Simulation summary

crystal  case  functional  r(H–Cl) for the bond made in the reaction [Å]  H-Cl Mayer bond order (bond formed by the reaction)
initial complex formed between NiClF and HF in the gas phase before protolytic cleavage to NiF2 and HCl  spin triplet  ωB97X-D3(BJ)  4.05  0.00